r²SCAN run on ReUB4 (Cmmm) finished: Fermi-level density of states g(E_F) in the presence of SOC = 0.45 per eV per atom